Relaxed structures from a DFT study of these cases:
- C on O's site with added H near the interface of amorphous Al2O3 on bixbyite In2O3(001)
- C on O's site near the interface of amorphous Al2O3 on bixbyite In2O3(001)

They can include metastable forms and reference structures, such as a clean host or a free molecule. Learned potentials proposed many of the starting structures, and made any amorphous part.

A periodic cell (Al44CHIn48O137, charge +3), relaxed in r2SCAN:
231
Lattice="10.1571 0 0 0 10.1571 0 0 0 26.5713" pbc="T T T"
O 6.517 4.069 0.097
O 1.973 4.582 0.262
O 3.872 9.492 0.341
In 2.672 7.794 0.911
In 0.079 5.004 1.026
In 0.201 9.851 1.029
In 7.874 2.723 1.075
In 7.577 7.778 1.107
In 5.282 0.602 1.217
In 2.693 2.827 1.19
In 5.315 5.452 1.203
O 9.3 1.264 2.067
O 1.169 6.47 2.134
O 6.29 9.126 2.115
O 4.188 4.067 2.205
O 3.98 6.822 2.313
O 8.728 4.171 2.45
O 9.046 8.689 2.448
O 1.698 9.191 2.396
O 3.649 1.373 2.518
O 6.754 6.368 2.498
O 6.493 1.778 2.601
O 1.37 3.664 2.661
In 7.803 0.153 3.263
In 2.626 5.294 3.252
In 9.941 2.719 3.603
In 0.454 7.806 3.606
In 5.478 7.79 3.61
In 4.9 2.709 3.704
In 2.63 0.198 3.929
In 7.763 5.262 3.997
O 3.977 8.766 4.739
O 8.688 1.316 4.832
O 1.296 1.74 4.766
O 6.403 3.728 4.796
O 9.074 6.855 4.775
O 6.765 9.239 4.828
O 3.628 4.215 4.862
O 1.703 6.397 4.886
O 9.175 4.073 5.234
O 6.281 6.485 5.213
O 1.223 9.158 5.199
O 4.047 1.391 5.254
In 0.08 0.544 6.124
In 2.617 2.804 6.083
In 7.713 7.82 6.138
In 5.204 10.01 6.117
In 7.735 2.746 6.157
In 5.184 4.942 6.171
In 0.114 5.648 6.15
In 2.637 7.836 6.168
O 6.281 1.406 7.139
O 9.146 9.165 7.135
O 1.218 4.15 7.179
O 4.051 6.475 7.172
O 1.607 1.444 7.462
O 6.75 4.176 7.531
O 8.7 6.401 7.528
O 3.659 9.256 7.547
O 9.045 1.778 7.615
O 3.961 3.679 7.627
O 6.372 8.772 7.604
O 1.341 6.928 7.711
In 7.684 0.211 8.302
In 2.658 5.263 8.362
In 0.393 2.843 8.668
In 5.547 2.76 8.694
In 4.85 7.768 8.675
In 9.884 7.811 8.675
In 2.729 0.48 8.828
In 7.719 5.302 9.041
O 8.684 9.226 9.829
O 6.735 1.286 9.913
O 3.994 1.822 9.915
O 9.029 3.721 9.851
O 3.743 6.286 9.934
O 6.392 6.867 9.856
O 1.424 9.157 9.886
O 1.664 4.313 10.021
O 1.151 1.567 10.283
O 6.321 4.087 10.273
O 9.22 6.506 10.335
O 3.731 9.296 10.314
C 2.45 9.075 10.89
In 10.012 0.106 11.06
In 5.146 0.586 11.304
In 7.678 2.75 11.25
In 2.622 2.776 11.306
In 0.01 4.851 11.322
In 7.717 7.817 11.267
In 5.293 5.548 11.356
In 2.563 7.086 11.421
H 2.301 9.867 11.639
O 6.241 9.157 12.149
O 4.099 3.993 12.245
O 9.055 1.425 12.355
O 9.228 8.848 12.512
O 6.342 1.818 12.62
O 8.635 4.122 12.642
O 1.057 6.292 12.636
O 6.787 6.423 12.643
O 1.269 3.619 12.737
O 3.503 1.249 12.795
O 3.997 6.634 12.838
In 7.593 0.142 13.425
In 2.632 5.083 13.627
In 4.896 2.69 13.889
In 9.901 2.754 13.936
In 0.171 7.682 13.902
In 5.436 7.69 14.007
In 7.762 5.265 14.195
In 2.57 0.269 14.42
O 6.954 8.922 14.84
O 3.65 3.935 14.944
O 8.774 6.938 14.934
O 0.909 9.26 14.925
O 4.105 9.064 14.957
O 1.036 1.603 15.142
O 6.66 3.541 15.116
O 8.626 1.15 15.154
O 5.771 1.179 15.188
O 9.287 4.179 15.333
O 5.979 6.058 15.293
O 2.312 6.255 15.428
Al 7.194 1.977 15.809
Al 10.079 0.274 16.03
Al 7.953 8.105 15.992
Al 4.757 0.091 16.126
O 3.303 1.12 16.304
Al 6.068 4.698 16.374
Al 3.099 4.781 16.435
O 1.531 3.886 16.505
Al 1.885 2.118 16.802
Al 10.1 4.684 16.799
O 9.2 9.049 16.837
Al 1.761 6.96 16.965
O 4.667 4.03 17.195
O 0.09 6.417 17.216
O 7.526 4.815 17.437
O 7.085 7.565 17.385
O 0.609 1.054 17.535
O 7.262 2.021 17.55
O 5.597 9.831 17.573
O 2.882 5.906 17.842
O 1.496 8.42 17.939
Al 9.864 8.15 18.345
O 9.743 3.864 18.397
Al 7.623 6.275 18.443
O 2.455 2.775 18.502
Al 7.995 3.349 18.524
Al 5.862 8.246 18.618
Al 6.484 0.777 18.734
Al 4.184 3.168 18.659
O 4.14 7.96 18.964
Al 0.757 0.71 19.296
Al 2.597 8.686 19.338
O 4.981 1.731 19.373
Al 1.11 3.586 19.435
O 6.206 6.544 19.395
Al 3.432 6.196 19.539
O 8.925 6.96 19.453
O 6.821 9.385 19.614
O 9.746 9.527 19.574
O 2.448 0.234 19.74
O 6.881 3.881 19.741
O 4.301 4.519 19.757
O 7.721 1.464 19.977
O 0.33 2.174 20.221
O 2.102 7.303 20.295
O 1.892 4.842 20.37
Al 5.963 5.293 20.642
Al 8.247 9.828 20.665
Al 3.951 0.979 20.797
Al 6.531 2.55 20.962
O 4.329 6.293 21.239
Al 8.592 6.788 21.276
O 3.128 2.446 21.548
Al 3.729 4.194 21.514
Al 9.339 2.273 21.644
O 5.576 1.206 21.737
O 7.343 5.667 21.734
Al 1.665 6.17 21.676
O 5.488 3.931 21.85
O 7.915 8.372 21.799
O 3.742 9.503 21.775
O 9.182 0.53 22.008
O 10.064 6.119 22.025
O 7.813 2.946 22.114
Al 4.01 7.739 22.229
O 0.201 3.409 22.557
O 2.576 4.663 22.8
O 1.485 0.978 22.946
Al 1.87 2.849 22.877
O 2.412 7.359 22.862
Al 6.96 4.222 23.115
Al 2.929 0.007 23.205
Al 0.009 0.066 23.406
Al 9.954 4.97 23.433
Al 6.965 8.296 23.351
Al 5.741 1.178 23.492
O 5.238 7.758 23.506
O 0.115 8.563 23.945
O 6.916 10.021 23.98
O 4.11 0.933 24.116
O 6.189 2.723 24.17
O 8.437 4.657 24.195
O 6.127 5.397 24.165
O 7.963 7.359 24.432
Al 1.758 7.715 24.538
O 1.709 3.131 24.649
O 0.863 5.884 24.57
O 2.49 9.366 24.657
O 9.499 1.062 24.775
Al 4.85 6.389 24.885
Al 2.362 4.885 25.129
Al 7.487 5.784 25.277
Al 7.931 0.365 25.369
O 4.145 4.619 25.373
O 3.149 6.835 25.429
Al 9.452 7.77 25.387
Al 0.476 2.251 25.573
Al 5.294 3.287 25.573
Al 3.227 0.491 25.744
O 6.032 6.771 26.282
O 0.877 8.083 26.32
O 8.614 9.156 26.294
O 4.23 2.029 26.422
O 1.593 1.174 26.538
O 6.949 1.189 26.51
O 8.792 6.352 26.547
O 9.611 3.241 26.552

A periodic cell (Al44CHIn48O137, charge +1, net moment 2 μB), relaxed in r2SCAN:
231
Lattice="10.1571 0 0 0 10.1571 0 0 0 26.5713" pbc="T T T"
O 6.577 4.014 0.125
O 1.972 4.537 0.206
O 3.876 9.411 0.329
In 2.654 7.719 0.92
In 0.099 4.938 1.026
In 7.886 2.665 1.138
In 7.593 7.711 1.134
In 0.208 9.795 1.068
In 5.271 0.53 1.249
In 2.713 2.797 1.178
In 5.299 5.386 1.173
O 9.309 1.208 2.1
O 1.182 6.409 2.127
O 6.304 9.065 2.122
O 4.2 4.003 2.222
O 3.986 6.756 2.295
O 1.712 9.124 2.404
O 3.644 1.316 2.523
O 8.759 4.122 2.475
O 6.753 6.293 2.492
O 9.061 8.626 2.46
O 6.493 1.708 2.624
O 1.376 3.606 2.643
In 7.816 0.094 3.312
In 2.644 5.219 3.287
In 0.47 7.733 3.632
In 5.492 7.722 3.628
In 4.9 2.652 3.741
In 9.975 2.664 3.659
In 2.641 0.137 3.958
In 7.771 5.203 4.022
O 3.987 8.698 4.734
O 1.33 1.688 4.819
O 6.422 3.662 4.813
O 9.088 6.789 4.786
O 6.769 9.17 4.835
O 8.725 1.254 4.862
O 3.637 4.123 4.897
O 1.718 6.331 4.87
O 9.189 4.014 5.249
O 6.298 6.42 5.216
O 1.231 9.094 5.197
O 4.071 1.315 5.259
In 0.133 0.483 6.199
In 2.667 2.689 6.198
In 7.756 2.685 6.201
In 5.201 4.883 6.212
In 0.137 5.572 6.19
In 2.653 7.764 6.188
In 7.732 7.762 6.171
In 5.202 9.944 6.165
O 6.295 1.355 7.156
O 1.248 4.043 7.188
O 4.082 6.425 7.186
O 9.156 9.11 7.157
O 8.708 6.347 7.538
O 3.616 9.194 7.533
O 1.69 1.279 7.571
O 9.085 1.72 7.636
O 6.774 4.111 7.551
O 1.321 6.813 7.641
O 6.384 8.733 7.592
O 3.998 3.645 7.665
In 7.697 0.167 8.341
In 2.665 5.231 8.396
In 0.466 2.723 8.728
In 4.852 7.785 8.716
In 9.913 7.765 8.716
In 5.548 2.698 8.755
In 2.658 0.171 9.079
In 7.742 5.244 9.069
O 6.391 6.824 9.839
O 6.772 1.284 9.928
O 3.985 1.735 9.947
O 9.095 3.681 9.868
O 3.624 6.36 9.946
O 1.266 8.774 9.892
O 8.623 9.187 9.877
O 1.687 4.159 9.975
O 1.207 1.397 10.327
O 6.338 4.071 10.299
O 9.173 6.449 10.328
O 4.063 9.146 10.297
In 10.077 10.072 11.127
In 2.676 7.741 11.23
In 5.182 0.531 11.309
In 2.663 2.741 11.323
In 7.75 2.744 11.267
In 0.116 4.903 11.298
In 5.246 5.614 11.287
In 7.697 7.78 11.279
H 2.018 0.191 12.005
O 4.121 4.064 12.183
O 6.277 9.146 12.234
O 9.142 1.405 12.358
O 1.212 6.467 12.387
C 1.859 9.396 12.524
O 6.397 1.826 12.619
O 6.788 6.387 12.635
O 9.13 8.799 12.592
O 1.345 3.697 12.744
O 8.733 4.147 12.653
O 4.019 6.875 12.688
O 3.595 1.363 12.888
In 7.659 0.162 13.423
In 2.718 5.298 13.427
In 4.936 2.79 13.838
In 0.373 7.768 13.829
In 9.974 2.792 13.919
In 5.482 7.771 13.955
In 7.867 5.343 14.179
In 2.567 0.215 14.456
O 3.823 4.264 14.834
O 8.919 7.012 14.907
O 6.978 8.99 14.873
O 4.155 9.087 15.048
O 6.723 3.612 15.079
O 8.658 1.184 15.18
O 5.782 1.299 15.198
O 1.054 1.614 15.168
O 0.945 9.185 15.228
O 6.083 6.169 15.291
O 2.185 6.355 15.316
O 9.356 4.211 15.371
Al 7.239 2.047 15.792
Al 8.002 8.125 15.951
Al 4.792 0.194 16.106
Al 10.076 0.299 16.089
O 3.321 1.187 16.336
Al 6.05 4.749 16.288
Al 3.136 4.92 16.331
O 1.635 3.954 16.503
Al 1.892 2.164 16.81
Al 0.048 4.766 16.794
Al 1.791 7.138 16.861
O 9.142 9.105 16.917
O 4.667 4.065 17.163
O 0.172 6.49 17.285
O 7.504 4.877 17.401
O 7.074 7.629 17.354
O 5.669 9.969 17.539
O 0.597 1.127 17.573
O 7.331 2.098 17.55
O 3.06 6.134 17.691
O 1.485 8.539 17.923
Al 9.856 8.16 18.331
O 9.794 3.955 18.409
Al 7.508 6.317 18.406
O 2.438 2.822 18.547
Al 8.029 3.474 18.463
Al 5.894 8.408 18.498
Al 4.17 3.223 18.633
Al 6.542 0.863 18.722
O 4.196 8.193 18.924
O 5.986 6.503 19.247
Al 0.741 0.734 19.311
Al 2.596 8.762 19.279
O 5.009 1.804 19.381
Al 3.814 6.404 19.37
O 8.807 6.988 19.433
Al 1.113 3.599 19.51
O 6.85 9.421 19.581
O 9.764 9.52 19.621
O 6.905 3.918 19.718
O 4.238 4.575 19.744
O 2.438 0.279 19.762
O 7.722 1.467 20.014
O 2.188 7.268 20.107
O 0.295 2.188 20.241
O 1.847 4.737 20.643
Al 5.93 5.285 20.624
Al 8.24 9.867 20.671
Al 3.958 1.001 20.786
Al 6.526 2.568 20.938
O 4.403 6.374 21.201
Al 8.527 6.835 21.248
O 3.112 2.422 21.537
Al 3.654 4.202 21.526
Al 1.569 6.327 21.46
O 5.581 1.21 21.738
Al 9.352 2.293 21.684
O 7.287 5.72 21.69
O 5.468 3.93 21.805
O 7.876 8.411 21.801
O 3.746 9.492 21.766
O 9.169 0.548 22.038
O 10.018 6.173 21.955
O 7.816 2.987 22.095
Al 4.021 7.739 22.238
O 0.25 3.408 22.601
O 2.375 7.31 22.749
O 1.48 0.941 22.949
Al 1.927 2.805 22.952
Al 6.928 4.216 23.105
O 2.841 4.458 23.093
Al 2.932 10.147 23.19
Al 0.003 0.044 23.414
Al 9.959 4.989 23.381
Al 6.946 8.305 23.362
Al 5.728 1.174 23.491
O 5.228 7.763 23.532
O 0.117 8.533 23.929
O 6.902 10.021 23.996
O 4.099 0.912 24.116
O 8.432 4.683 24.137
O 6.176 2.721 24.166
O 6.116 5.391 24.151
O 7.961 7.364 24.422
O 0.896 5.842 24.498
Al 1.756 7.635 24.487
O 2.519 9.286 24.613
O 1.723 3.002 24.718
O 9.49 1.017 24.79
Al 4.867 6.368 24.911
Al 2.441 4.79 25.047
Al 7.497 5.781 25.259
O 3.156 6.764 25.34
Al 7.923 0.335 25.396
Al 9.456 7.757 25.391
Al 0.47 2.178 25.617
Al 5.344 3.215 25.639
O 4.234 4.598 25.579
Al 3.222 0.416 25.745
O 6.065 6.744 26.281
O 0.893 8.031 26.294
O 8.617 9.126 26.311
O 4.239 1.953 26.433
O 6.929 1.169 26.517
O 8.812 6.32 26.521
O 1.587 1.078 26.558
O 9.596 3.178 26.568

A periodic cell (Al44CHIn48O137, charge +1, net moment 2 μB), relaxed in r2SCAN:
231
Lattice="10.1571 0 0 0 10.1571 0 0 0 26.5713" pbc="T T T"
O 6.614 4.055 0.074
O 1.979 4.54 0.189
O 3.894 9.41 0.313
In 2.667 7.725 0.91
In 0.117 4.951 1.016
In 7.905 2.684 1.118
In 7.609 7.721 1.126
In 0.222 9.794 1.053
In 5.287 0.539 1.235
In 2.734 2.811 1.162
In 5.32 5.404 1.17
O 9.332 1.222 2.069
O 1.208 6.423 2.114
O 6.327 9.083 2.108
O 4.227 4.011 2.193
O 4.009 6.772 2.286
O 9.085 8.637 2.442
O 1.74 9.14 2.381
O 3.672 1.335 2.5
O 8.781 4.136 2.452
O 6.776 6.306 2.478
O 6.52 1.728 2.598
O 1.403 3.628 2.623
In 7.848 0.116 3.291
In 2.67 5.24 3.275
In 10.007 2.683 3.635
In 5.525 7.743 3.62
In 0.507 7.758 3.617
In 4.938 2.676 3.718
In 2.679 0.16 3.935
In 7.817 5.233 4.005
O 4.029 8.738 4.71
O 8.768 1.278 4.832
O 1.376 1.717 4.787
O 6.463 3.691 4.782
O 9.129 6.82 4.768
O 6.814 9.197 4.819
O 3.68 4.154 4.863
O 1.758 6.365 4.861
O 4.117 1.346 5.236
O 9.237 4.049 5.221
O 6.354 6.455 5.197
O 1.272 9.125 5.169
In 5.257 9.984 6.146
In 0.185 0.517 6.17
In 2.712 2.721 6.167
In 7.805 2.719 6.164
In 5.25 4.92 6.173
In 0.177 5.614 6.178
In 2.699 7.811 6.164
In 7.792 7.797 6.159
O 6.362 1.387 7.132
O 4.142 6.475 7.141
O 1.298 4.085 7.153
O 9.23 9.143 7.153
O 1.736 1.316 7.543
O 6.836 4.162 7.518
O 8.778 6.396 7.531
O 3.676 9.227 7.511
O 9.138 1.766 7.593
O 4.051 3.693 7.618
O 1.385 6.882 7.648
O 6.457 8.778 7.576
In 7.789 0.2 8.315
In 2.727 5.282 8.332
In 0.497 2.769 8.685
In 5.624 2.755 8.693
In 4.938 7.803 8.677
In 9.987 7.823 8.734
In 2.725 0.214 9.043
In 7.801 5.285 9.048
O 4.077 1.77 9.845
O 6.475 6.868 9.836
O 6.893 1.353 9.884
O 9.147 3.72 9.865
O 1.716 4.258 9.915
O 3.734 6.343 9.908
O 8.721 9.258 9.898
O 1.351 8.84 10.015
O 1.279 1.467 10.29
O 6.388 4.1 10.286
O 9.231 6.493 10.316
O 4.142 9.155 10.259
In 5.362 0.529 11.143
In 0.021 -0.001 11.168
In 2.735 2.874 11.151
In 2.759 7.722 11.152
In 7.804 2.791 11.276
In 0.16 4.956 11.281
In 5.322 5.65 11.273
In 7.796 7.811 11.286
H 2.49 10.037 11.822
O 4.172 4.096 12.205
O 6.369 9.171 12.204
O 1.274 6.578 12.336
O 9.193 1.443 12.396
O 3.694 1.356 12.547
O 6.425 1.836 12.615
O 6.813 6.426 12.649
O 9.293 8.808 12.626
C 2.736 0.406 12.745
O 1.411 3.737 12.706
O 8.781 4.188 12.656
O 4.029 6.934 12.684
In 7.741 0.139 13.409
In 2.726 5.36 13.433
In 4.969 2.839 13.8
In 10.051 2.82 13.913
In 0.287 7.556 13.967
In 5.474 7.775 13.988
In 7.816 5.302 14.182
In 2.359 10.119 14.749
O 3.751 4.255 14.85
O 6.933 9.02 14.879
O 8.772 6.967 15.003
O 6.688 3.576 15.093
O 8.538 1.135 15.223
O 5.607 1.322 15.209
O 1.894 6.511 15.166
O 4.102 8.951 15.228
O 0.927 1.596 15.292
O 5.99 6.098 15.273
O 0.655 9.143 15.258
O 9.343 4.2 15.364
Al 7.12 1.985 15.799
Al 7.91 8.143 15.997
Al 4.709 0.163 16.151
Al 9.908 0.303 16.167
Al 6.028 4.715 16.309
Al 3.163 4.731 16.427
O 3.198 1.078 16.45
O 1.593 3.927 16.528
Al 10.15 4.734 16.815
Al 1.733 7.083 16.841
Al 1.783 2.109 16.876
O 9.008 9.095 17.031
O 4.662 3.951 17.186
O 0.135 6.441 17.333
O 6.954 7.575 17.344
O 7.475 4.847 17.41
O 5.662 9.967 17.54
O 7.265 2.074 17.556
O 3.061 6.096 17.589
O 0.491 1.086 17.66
O 1.441 8.501 17.895
O 9.752 3.904 18.424
Al 7.441 6.292 18.409
Al 9.814 8.12 18.359
Al 7.987 3.432 18.472
Al 5.844 8.406 18.489
O 2.392 2.795 18.565
Al 6.52 0.833 18.739
Al 4.135 3.149 18.678
O 4.152 8.168 18.891
O 5.91 6.447 19.24
Al 3.814 6.378 19.344
Al 2.55 8.727 19.253
Al 0.69 0.686 19.382
O 4.97 1.741 19.401
O 8.736 6.96 19.433
Al 1.066 3.565 19.538
O 6.808 9.384 19.596
O 6.853 3.877 19.716
O 4.187 4.543 19.734
O 9.745 9.452 19.684
O 2.397 0.232 19.779
O 7.696 1.433 20.016
O 2.164 7.21 20.061
O 0.267 2.158 20.285
Al 5.895 5.249 20.631
O 1.808 4.704 20.654
Al 8.202 9.833 20.695
Al 3.939 0.958 20.808
Al 6.506 2.539 20.953
O 4.369 6.342 21.199
Al 8.494 6.81 21.254
Al 1.546 6.307 21.447
O 3.095 2.397 21.534
Al 3.625 4.183 21.525
Al 9.338 2.271 21.729
O 7.259 5.688 21.679
O 5.57 1.181 21.75
O 5.437 3.902 21.803
O 7.842 8.383 21.814
O 3.735 9.467 21.77
O 9.994 6.153 21.945
O 9.133 0.526 22.059
O 7.8 2.976 22.091
Al 4.005 7.711 22.239
O 0.237 3.389 22.628
O 2.348 7.303 22.728
O 1.465 0.917 22.936
Al 1.919 2.784 22.957
Al 6.915 4.206 23.104
O 2.824 4.444 23.089
Al 2.915 10.122 23.193
Al 10.151 0.021 23.419
Al 9.944 4.979 23.386
Al 6.93 8.284 23.384
Al 5.716 1.155 23.504
O 5.211 7.747 23.529
O 0.103 8.511 23.922
O 6.89 10.004 24.009
O 4.082 0.897 24.108
O 8.417 4.665 24.134
O 6.106 5.382 24.142
O 6.168 2.71 24.155
O 7.951 7.334 24.425
O 0.887 5.83 24.49
Al 1.741 7.62 24.484
O 2.504 9.272 24.617
O 1.741 2.979 24.719
O 9.494 1.009 24.789
Al 4.861 6.356 24.907
Al 2.444 4.783 25.034
Al 7.481 5.742 25.282
O 3.148 6.75 25.316
Al 7.924 0.332 25.394
Al 9.445 7.736 25.387
Al 0.478 2.171 25.616
Al 5.355 3.223 25.63
O 4.234 4.593 25.569
Al 3.223 0.414 25.742
O 6.057 6.75 26.271
O 0.89 8.014 26.283
O 8.617 9.119 26.298
O 4.254 1.957 26.417
O 6.938 1.19 26.5
O 9.61 3.191 26.545
O 8.811 6.31 26.521
O 1.598 1.072 26.551

A periodic cell (Al44CHIn48O137, charge +2, net moment 1 μB), relaxed in r2SCAN:
231
Lattice="10.1571 0 0 0 10.1571 0 0 0 26.5713" pbc="T T T"
O 6.612 4.044 0.087
O 1.983 4.545 0.2
O 3.891 9.407 0.322
In 2.665 7.722 0.91
In 0.114 4.948 1.015
In 7.903 2.678 1.123
In 7.602 7.716 1.125
In 0.22 9.79 1.056
In 5.285 0.536 1.238
In 2.731 2.807 1.162
In 5.312 5.395 1.166
O 9.328 1.216 2.083
O 1.198 6.417 2.126
O 6.321 9.078 2.117
O 4.219 4.011 2.205
O 4.001 6.768 2.294
O 1.732 9.136 2.394
O 3.667 1.332 2.51
O 8.776 4.133 2.463
O 6.765 6.304 2.486
O 9.075 8.633 2.451
O 6.514 1.724 2.61
O 1.401 3.619 2.632
In 7.839 0.11 3.293
In 2.661 5.237 3.274
In 9.998 2.68 3.634
In 5.511 7.74 3.617
In 0.495 7.755 3.618
In 4.928 2.672 3.721
In 2.664 0.162 3.937
In 7.803 5.23 4.005
O 4.018 8.735 4.724
O 8.753 1.275 4.843
O 1.361 1.719 4.801
O 6.446 3.693 4.794
O 9.115 6.819 4.78
O 6.801 9.198 4.831
O 3.666 4.156 4.877
O 1.748 6.362 4.873
O 4.1 1.349 5.25
O 9.222 4.046 5.233
O 6.335 6.454 5.208
O 1.258 9.124 5.181
In 5.236 9.979 6.145
In 0.168 0.516 6.169
In 2.696 2.727 6.172
In 7.788 2.716 6.161
In 5.229 4.922 6.178
In 0.163 5.612 6.176
In 2.682 7.812 6.167
In 7.77 7.795 6.159
O 6.339 1.387 7.137
O 1.283 4.096 7.169
O 4.122 6.476 7.165
O 9.211 9.142 7.158
O 1.718 1.321 7.55
O 6.817 4.157 7.527
O 8.756 6.393 7.542
O 3.649 9.23 7.529
O 9.115 1.761 7.603
O 4.028 3.705 7.641
O 6.428 8.774 7.587
O 1.364 6.885 7.656
In 7.759 0.198 8.303
In 2.708 5.301 8.354
In 0.474 2.776 8.676
In 5.605 2.754 8.692
In 4.9 7.812 8.691
In 9.963 7.812 8.728
In 2.7 0.227 9.054
In 7.773 5.283 9.051
O 6.438 6.863 9.839
O 6.872 1.346 9.89
O 4.063 1.781 9.855
O 9.125 3.721 9.866
O 1.699 4.258 9.923
O 8.678 9.233 9.877
O 3.671 6.4 9.953
O 1.325 8.845 10.015
O 1.241 1.474 10.278
O 6.358 4.106 10.295
O 9.207 6.485 10.322
O 4.12 9.183 10.272
In 2.72 2.877 11.148
In 10.127 10.14 11.113
In 5.333 0.532 11.158
In 2.749 7.834 11.237
In 7.776 2.792 11.272
In 0.145 4.952 11.279
In 5.274 5.658 11.27
In 7.764 7.797 11.282
O 4.148 4.089 12.216
O 6.357 9.169 12.2
O 1.264 6.583 12.322
H 1.608 0.804 12.431
O 9.166 1.429 12.368
O 3.57 1.278 12.501
O 6.378 1.835 12.606
O 6.79 6.409 12.644
O 9.27 8.797 12.59
O 1.388 3.738 12.704
O 8.768 4.174 12.651
O 4.014 6.939 12.709
C 2.57 0.404 12.787
In 7.733 0.129 13.402
In 2.701 5.366 13.451
In 4.954 2.838 13.813
In 10.037 2.801 13.921
In 0.264 7.555 13.941
In 5.494 7.744 14.004
In 7.805 5.281 14.181
In 2.403 10.001 14.816
O 3.728 4.237 14.851
O 6.949 9.01 14.873
O 8.759 6.955 14.971
O 6.678 3.563 15.085
O 1.869 6.572 15.122
O 8.543 1.149 15.192
O 5.604 1.308 15.196
O 0.599 9.165 15.185
O 0.955 1.576 15.266
O 5.992 6.069 15.276
O 4.152 8.91 15.255
O 9.335 4.186 15.354
Al 7.118 1.976 15.795
Al 7.926 8.133 15.995
Al 9.908 0.305 16.147
Al 4.739 0.144 16.166
Al 6.053 4.698 16.33
O 3.21 1.032 16.465
O 1.585 3.907 16.505
Al 3.183 4.659 16.46
Al 10.135 4.7 16.819
Al 1.728 7.03 16.835
Al 1.793 2.085 16.863
O 9.021 9.093 17.018
O 4.687 3.907 17.186
O 0.125 6.411 17.313
O 6.982 7.549 17.339
O 7.502 4.819 17.414
O 7.271 2.055 17.546
O 5.7 9.94 17.537
O 0.499 1.074 17.643
O 3.062 6.054 17.569
O 1.451 8.475 17.855
O 9.762 3.876 18.427
Al 7.472 6.269 18.413
Al 9.821 8.117 18.352
O 2.409 2.795 18.544
Al 8 3.391 18.494
Al 5.869 8.373 18.497
Al 6.534 0.813 18.743
Al 4.155 3.127 18.694
O 4.162 8.142 18.86
O 5.936 6.44 19.236
Al 2.562 8.713 19.219
Al 3.814 6.363 19.344
Al 0.703 0.677 19.374
O 4.979 1.712 19.396
O 8.76 6.952 19.432
Al 1.085 3.553 19.54
O 6.823 9.371 19.603
O 6.854 3.866 19.714
O 4.201 4.534 19.73
O 9.758 9.445 19.671
O 2.408 0.215 19.755
O 7.713 1.437 20
O 2.169 7.201 20.037
O 0.286 2.146 20.284
O 1.826 4.698 20.649
Al 5.906 5.246 20.633
Al 8.219 9.823 20.698
Al 3.953 0.943 20.811
Al 6.521 2.533 20.96
O 4.379 6.343 21.187
Al 8.508 6.803 21.257
Al 1.555 6.305 21.436
O 3.105 2.385 21.525
Al 3.636 4.17 21.528
Al 9.357 2.266 21.733
O 7.272 5.681 21.678
O 5.586 1.174 21.75
O 5.448 3.897 21.804
O 7.859 8.375 21.817
O 3.743 9.463 21.769
O 10.008 6.145 21.943
O 9.147 0.519 22.055
O 7.817 2.97 22.091
Al 4.016 7.707 22.238
O 0.254 3.386 22.627
O 2.357 7.297 22.718
O 1.473 0.914 22.943
Al 1.932 2.776 22.966
Al 6.928 4.198 23.109
O 2.842 4.43 23.094
Al 2.923 10.116 23.194
Al 0.001 0.015 23.423
Al 9.957 4.974 23.387
Al 6.94 8.279 23.384
Al 5.724 1.148 23.506
O 5.221 7.739 23.527
O 0.112 8.505 23.926
O 6.897 9.998 24.011
O 4.087 0.895 24.11
O 8.43 4.661 24.136
O 6.114 5.373 24.148
O 6.178 2.703 24.159
O 7.959 7.331 24.43
O 0.897 5.827 24.492
Al 1.749 7.612 24.478
O 2.513 9.263 24.617
O 1.743 2.979 24.728
O 9.496 1.004 24.791
Al 4.869 6.353 24.907
Al 2.451 4.781 25.042
Al 7.491 5.74 25.28
O 3.155 6.745 25.314
Al 7.927 0.327 25.398
Al 9.453 7.734 25.392
Al 0.478 2.166 25.619
Al 5.359 3.216 25.632
O 4.241 4.59 25.582
Al 3.224 0.408 25.744
O 6.062 6.745 26.276
O 0.894 8.013 26.292
O 8.621 9.115 26.305
O 4.255 1.951 26.423
O 6.94 1.179 26.511
O 8.815 6.306 26.528
O 1.597 1.067 26.557
O 9.614 3.182 26.558
